DFT (r2SCAN) run on GdCo2Si2 in I4/mmm, (101) surface, ending in half a plane of Gd over Co finished: moment within spheres of topmost atoms (Gd) = 7.11 μB
DFT (r2SCAN) run on (001)-oriented RbO3 surface in P2_1/c, O termination above O and Rb finished: surface energy = 0.18 J/m²